Calculated properties

## lanthanum-doped wurtzite Al0.83Sc0.17N (16.7% of cation sites), σ = 0, monodomain, single SQS configuration, Al32Sc8La8N48
r²SCAN+rVV10 results
clamped-ion piezoelectric constant e33: -0.63 C/m²
internal-strain part of the piezoelectric constant e33: 2.54 C/m²
clamped-ion elastic constant C33: 350 GPa

## polar orthorhombic Hf0.5Zr0.5O2 with Ce substituting for 6.25% of the cations, ε_biax = -2%, (111) film, one Hf15Zr15Ce2O64 SQS, monodomain, axes: 1 long, 3 along P (P = 0 in fluorite)
r²SCAN+rVV10 results
clamped-ion piezoelectric constant e33: 0.65 C/m²
internal-strain part of the piezoelectric constant e33: -2.64 C/m²
clamped-ion elastic constant C33: 454 GPa

## polar orthorhombic (Pca21) HfO2 with N on 3.12% of the anion sites and compensating vacancies on 1.56% of the O sites, (001) film at +2% biaxial strain, Hf32O61N2 cell, single domain, axis 1 the long one and 3 along the polarization as counted from fluorite
r²SCAN+rVV10 results
clamped-ion piezoelectric constant e33: 0.55 C/m²
internal-strain part of the piezoelectric constant e33: -2.25 C/m²
clamped-ion elastic constant C33: 436 GPa

## wz-AlN:Ca,Ge with 12.5% Ca and 12.5% Ge as percentages of all cation sites, σ = 0, monodomain, single SQS configuration, Al36Ca6Ge6N48
r²SCAN+rVV10 results
clamped-ion piezoelectric constant e33: -0.46 C/m²
internal-strain part of the piezoelectric constant e33: 1.80 C/m²
clamped-ion elastic constant C33: 427 GPa

## wz-ZnO:Na,Ga with 4.17% Na and 4.17% Ga as percentages of all cation sites, σ = 0, monodomain, single SQS configuration, Zn44Na2Ga2O48
r²SCAN+rVV10 results
clamped-ion piezoelectric constant e33: -0.64 C/m²
internal-strain part of the piezoelectric constant e33: 1.95 C/m²
clamped-ion elastic constant C33: 306 GPa

## polar orthorhombic (Pca21) ZrO2 with Y on 12.5% of the cation sites and Mo on 6.25% of the cation sites, zero stress, single Zr26Y4Mo2O64 SQS, single domain, axis 1 ∥ long axis, axis 3 ∥ P (fluorite reference)
r²SCAN+rVV10 results
clamped-ion piezoelectric constant e33: 0.62 C/m²
internal-strain part of the piezoelectric constant e33: -2.59 C/m²
clamped-ion elastic constant C33: 416 GPa

## wz-AlN:Zn,Hf with 8.33% Zn and 8.33% Hf as percentages of all cation sites, (0001) film, -3% epitaxial strain, one Al40Zn4Hf4N48 SQS supercell, single-domain state
r²SCAN+rVV10 results
clamped-ion piezoelectric constant e33: -0.68 C/m²
internal-strain part of the piezoelectric constant e33: 1.91 C/m²
clamped-ion elastic constant C33: 502 GPa

## wz-GaN:Mg,Ti with 8.33% Mg and 8.33% Ti as percentages of all cation sites, (0001) film, +2% epitaxial strain, one Ga40Mg4Ti4N48 SQS supercell, single-domain state
r²SCAN+rVV10 results
clamped-ion piezoelectric constant e33: -0.80 C/m²
internal-strain part of the piezoelectric constant e33: 2.15 C/m²
clamped-ion elastic constant C33: 400 GPa

## polar orthorhombic (Pca21) ZrO2 with Sc on 12.5% of the cation sites and compensating vacancies on 3.12% of the O sites, zero stress, single Zr28Sc4O62 SQS, single domain, axis 1 ∥ long axis, axis 3 ∥ P (fluorite reference)
r²SCAN+rVV10 results
remark: the polar phase is strongly distorted; functionals disagree widely
clamped-ion piezoelectric constant e33: 0.51 C/m²
internal-strain part of the piezoelectric constant e33: -0.54 C/m²

## polar orthorhombic (Pca21) Hf0.5Zr0.5O2 with Be on 3.12% of the cation sites and compensating vacancies on 1.56% of the O sites, ε_biax = 0%, (001) film, one Zr16Hf15BeO63 SQS, monodomain, axes: 1 long, 3 along P (P = 0 in fluorite)
r²SCAN+rVV10 results
clamped-ion piezoelectric constant e33: 0.59 C/m²
internal-strain part of the piezoelectric constant e33: -1.95 C/m²
clamped-ion elastic constant C33: 431 GPa

## wz-Al0.67Sc0.33N:Ca,Ti with 4.17% Ca and 4.17% Ti as percentages of all cation sites, σ = 0, monodomain, single SQS configuration, Al28Sc16Ti2Ca2N48
r²SCAN+rVV10 results
clamped-ion piezoelectric constant e33: -0.52 C/m²
internal-strain part of the piezoelectric constant e33: 3.11 C/m²
clamped-ion elastic constant C33: 348 GPa

## magnesium-doped wurtzite ZnO (50% of cation sites), (0001) film, -3% epitaxial strain, one Zn24Mg24O48 SQS supercell, single-domain state
r²SCAN+rVV10 results
clamped-ion piezoelectric constant e33: -0.47 C/m²
internal-strain part of the piezoelectric constant e33: 1.56 C/m²
clamped-ion elastic constant C33: 334 GPa

## polar orthorhombic ZrO2 with C substituting for 3.12% of the cations, zero stress, single Zr31CO64 SQS, single domain, axis 1 ∥ long axis, axis 3 ∥ P (fluorite reference)
r²SCAN+rVV10 results
clamped-ion piezoelectric constant e33: 0.62 C/m²
internal-strain part of the piezoelectric constant e33: -1.88 C/m²
clamped-ion elastic constant C33: 433 GPa

## wz-GaN:Ca,Zr with 8.33% Ca and 8.33% Zr as percentages of all cation sites, (0001) film, 0% epitaxial strain, one Ga40Ca4Zr4N48 SQS supercell, single-domain state
r²SCAN+rVV10 results
clamped-ion piezoelectric constant e33: -0.86 C/m²
internal-strain part of the piezoelectric constant e33: 1.99 C/m²
clamped-ion elastic constant C33: 400 GPa

## lutetium-doped wurtzite Al0.75Sc0.25N (2.08% of cation sites), σ = 0, monodomain, single SQS configuration, Al35Sc12LuN48
r²SCAN+rVV10 results
clamped-ion piezoelectric constant e33: -0.50 C/m²
internal-strain part of the piezoelectric constant e33: 2.74 C/m²
clamped-ion elastic constant C33: 383 GPa

## polar orthorhombic (Pca21) Hf0.5Zr0.5O2 with Y on 6.25% of the cation sites and compensating vacancies on 1.56% of the O sites, ε_biax = +2%, (001) film, one Hf15Zr15Y2O63 SQS, monodomain, axes: 1 long, 3 along P (P = 0 in fluorite)
r²SCAN+rVV10 results
clamped-ion piezoelectric constant e33: 0.55 C/m²
internal-strain part of the piezoelectric constant e33: -2.54 C/m²
clamped-ion elastic constant C33: 410 GPa

## polar orthorhombic (Pca21) HfO2 with Ba on 3.12% of the cation sites and compensating vacancies on 1.56% of the O sites, ε_biax = -1%, (001) film, one Hf31BaO63 SQS, monodomain, axes: 1 long, 3 along P (P = 0 in fluorite)
r²SCAN+rVV10 results
clamped-ion piezoelectric constant e33: 0.60 C/m²
internal-strain part of the piezoelectric constant e33: -1.75 C/m²
clamped-ion elastic constant C33: 446 GPa

## wurtzite GaN with Lu on 16.7% of the cation sites, (0001) film at +3% biaxial strain, one quasi-random Ga40Lu8N48 cell, single domain
r²SCAN+rVV10 results
clamped-ion piezoelectric constant e33: -0.69 C/m²
internal-strain part of the piezoelectric constant e33: 2.61 C/m²
clamped-ion elastic constant C33: 368 GPa

## wz-GaN:Be,Zr with 16.7% Be and 16.7% Zr as percentages of all cation sites, σ = 0, monodomain, single SQS configuration, Ga32Be8Zr8N48
r²SCAN+rVV10 results
clamped-ion piezoelectric constant e33: -0.87 C/m²
internal-strain part of the piezoelectric constant e33: 2.85 C/m²
clamped-ion elastic constant C33: 421 GPa

## polar orthorhombic (Pca21) ZrO2 with Lu on 6.25% of the cation sites and Nb on 6.25% of the cation sites, zero stress, single Zr28Lu2Nb2O64 SQS, single domain, axis 1 ∥ long axis, axis 3 ∥ P (fluorite reference)
r²SCAN+rVV10 results
clamped-ion piezoelectric constant e33: 0.66 C/m²
internal-strain part of the piezoelectric constant e33: -2.33 C/m²
clamped-ion elastic constant C33: 422 GPa

## gadolinium-doped wurtzite AlN (8.33% of cation sites), (0001) film, 0% epitaxial strain, one Al44Gd4N48 SQS supercell, single-domain state
r²SCAN+rVV10 results
clamped-ion piezoelectric constant e33: -0.48 C/m²
internal-strain part of the piezoelectric constant e33: 2.09 C/m²
clamped-ion elastic constant C33: 438 GPa

## Al-substituted wurtzite Zn0.67Mg0.33O (cation-site fraction 8.33%) with compensating cation vacancies (cation-site fraction 4.17%), σ = 0, monodomain, single SQS configuration, Zn26Mg16Al4O48
r²SCAN+rVV10 results
clamped-ion piezoelectric constant e33: -0.38 C/m²
internal-strain part of the piezoelectric constant e33: 2.15 C/m²
clamped-ion elastic constant C33: 292 GPa

## polar orthorhombic Hf0.5Zr0.5O2 with Ce substituting for 12.5% of the cations, ε_biax = +2%, (111) film, one Hf14Zr14Ce4O64 SQS, monodomain, axes: 1 long, 3 along P (P = 0 in fluorite)
r²SCAN+rVV10 results
clamped-ion piezoelectric constant e33: 0.61 C/m²
internal-strain part of the piezoelectric constant e33: -2.13 C/m²
clamped-ion elastic constant C33: 405 GPa

## wz-AlN:B,Y with 4.17% B and 4.17% Y as percentages of all cation sites, σ = 0, monodomain, single SQS configuration, Al44B2Y2N48
r²SCAN+rVV10 results
clamped-ion piezoelectric constant e33: -0.46 C/m²
internal-strain part of the piezoelectric constant e33: 2.00 C/m²
clamped-ion elastic constant C33: 466 GPa